Computed values

monoclinic HfO2 (space group P21/c), interstitial O, net spin 1 μB at charge +1 and 0 μB at charge 0; HISS (remark: one vibration describes it poorly; the host also self-traps holes; such barriers missed their lab check, and real ones can be far lower); ΔE_b for hole capture, q = 0 (classical, from potential energy curves along the configuration coordinate): 0.02 eV; Marcus barrier for valence-band hole capture by the 0 charge state: 0.02 eV